First-principles data

SnGeSe2 (No. 26) was studied in r²SCAN+rVV10, where its magnetization M equals 0.00 μ_B/atom. UO2(SO3) (No. 11) was studied in r²SCAN, where its ε_s equals 7.1.